Calculated properties

Within HSE06 on r2SCAN geometries, an In atom (with a share of the trapped electrons; neighbours O at 2.04, 2.10, 2.12, 2.24 and 2.37 Å; nearest metal Ga at 3.12 Å; 2.25 Å from the defect) at an O vacancy (charge 0; the missing O was bonded to 2 In and 2 Ga; nearest metals Ga at 1.7 Å, In at 2.3 Å, Ga at 2.4 Å, In at 2.5 Å and Ga at 3.5 Å) in amorphous indium-gallium oxide (3:1 In:Ga) (remark: such values missed their lab check, which had only other elements; a learned potential made the glass; the structure isn't a minimum in HSE06; it may ionize in a larger cell) is found to have a ¹¹⁵In NMR quadrupolar coupling parameter C_Q of -308 MHz and an EFG tensor asymmetry of 0.38.
Within r2SCAN with semicore states, an O atom (bonded to 1 In, 1 Ga and 1 Zn at 1.81 to 2.09 Å) in non-crystalline In–Ga–Zn oxide with [In]:[Ga]:[Zn] = 2:1:3 (defect-free, quenched sample 6) (remark: such values missed their lab check; a learned potential made the glass) is found to have a nuclear quadrupole coupling constant C_Q of ¹⁷O of 4.13 MHz.
the addition of one C5H10NO2S⁻ ligand to [Cu(H2O)4]⁺ in water to form neutral [Cu(C5H10NO2S)(H2O)2] with loss of 2 H2O (ligand, in any protonation state: L-methioninate) was studied in r2SCAN-D4/SMD//B3LYP-D4 with 12 explicit outer waters (remark: the same calculation in ωB97M-V/SMD missed its lab check; the method's mean absolute error on like measurements is 2.9 log units), where its common logarithm of the equilibrium binding constant at 25 °C equals 11.7.
Within B3LYP-D4/C-PCM, the aqueous cleavage of the B-O bond of B(OH)2-OSi(OH)3 (a cluster model of borosilicate glass) by HF2⁻ (no further explicit waters, etchant at 1 mol/L, associative path) (remark: this method missed its lab check; with so few waters the barrier may be far off) is found to have a free energy rise between the two structures that determine the ωB97M-V barrier (25 °C) of 49.3 kJ mol⁻¹.
a (001)-oriented SrRuO3/P4mm-PbTiO3/SrRuO3 heterostructure with SrO-terminated electrodes under short-circuit boundary conditions (17 cation planes thick, ending in TiO2, cubic perovskite SrRuO3 strained to fit the film, abrupt single-domain model, with Nb in place of all the outermost cations at its top interface, polarized away from the top interface) was studied in RPBE on r2SCAN+rVV10 geometries (remark: not checked against measurements; sensitive to the k-mesh; carriers spilled into the film in r2SCAN+rVV10, so barriers and fields reflect a pinned band edge, not the interface; electrons in the film probably pin an interface's barrier; sensitive to spin in the reference capacitor; a band edge is near the Fermi level in r2SCAN+rVV10, so carriers may spill into the film in the reference capacitor), where its n-type Schottky barrier shift at the top interface with respect to the stoichiometric case equals -0.98 eV.
Ga on Al's site next to interstitial N in wurtzite AlN [P63mc] (charge +3, atom: Al with 5 N at 1.84 to 2.30 Å and 3 Al at 2.59 to 2.60 Å, 2.3 Å from the defect) was studied in HSE06 ΔSCF on r2SCAN geometries (remark: such values missed their lab check, which had only other elements), where its binding-energy shift of the Al 2p photoemission peak from its position in the defect-free material equals 1.77 eV.
boron and lanthanum co-doped AlN, hexagonal BN-like polymorph with planarity enforced, 4.17% and 4.17% of cation sites respectively (stress-free, one quasi-random Al44B2La2N48 cell) was studied in r2SCAN+rVV10, where its mean Bader net atomic charge on aluminum equals 2.52 e, its mean Bader net atomic charge on boron equals 2.21 e, its mean Bader net atomic charge on lanthanum equals 1.79 e and its mean Bader net atomic charge on nitrogen equals -2.48 e.
Within rev-vdW-DF2, the reaction Al(Me-amd)(C2H5)* → Al(C2H5)* + Me-amd* on Al-terminated Ni2Al3(10-11) (Me-amd: N,N'-dimethylacetamidinate) (remark: DFT didn't follow the whole path) is found to have an aluminum-nitrogen distance in the activated complex (bond being broken) of 2.48 Å, a magnitude of the imaginary frequency at the transition state in the rigid-slab approximation of 76 cm^-1, a transition-state net Bader charge of the adsorbate of -0.73 e and a change in forward activation energy on including zero-point energy of 0.00 eV.
Ge on the Cu sublattice at the coincidence-matched interface of Al-terminated θ-CuAl2(001) and bilayer graphene (one solute atom per 1.08 nm², matched at 3:20 surface cells, rotated by 15°, graphene strained by 3.5% and -0.4%) was studied in rev-vdW-DF2 (remark: the same calculation in r2SCAN missed its lab check; an idealized interface, with no sites tried inside the graphene), where its free-surface minus interface segregation energy per solute atom (Rice-Wang, negative = embrittling), with the solute on the CuAl2 fracture surface equals 0.01 eV.
Within CCSD(T) with measured sublimation enthalpies, the reaction MoO2I2(g) → Mo(s) + I2(g) + O2(g) is found to have a reaction enthalpy ΔH at T = 298 K of 4.72 eV.
An O atom (in C6H18N3O3Zr; bonded to O and C; accepting an H bond from O) of the adsorbed product of the step O-Zr(NMe2)3* + O3 → O-Zr(NMe2)2(NMeCH2-OOOH)* (earlier: Zr(NMe2)4 binds at O-H and loses NMe2 as HNMe2) on α-cristobalite SiO2(101) surface with 4.9 single silanol groups per nm² (coverage 0.61 per nm²) was studied in PBEsol ΔSCF on r2SCAN+rVV10 geometries (remark: not checked against measurements; the product may have lower forms; less sure, as electrons probably drifted into a level that the hole pulls down), where its O 1s BE shift (reference: O attached to O in O3 vapor) equals -2.88 eV.
the reaction BH2OC(CF3)(CHC(CF3)(O))* → BHOC(CF3)(CHC(CF3)(O))* + H* on Ir(211) was studied in harmonic transition-state theory on RPBE//rev-vdW-DF2 (remark: a bond is so stretched that an adsorbate may be little more than its pieces; a lower, chelated state may have been missed; the barrier may be far too high, as the path may not begin at the reactant's lowest pose), where its log10 of the forward rate constant in s⁻¹ at 200 °C equals 3.7, its log10 of the forward rate constant in s⁻¹ at 300 °C equals 5.2 and its log10 of the forward rate constant in s⁻¹ at 400 °C equals 6.3.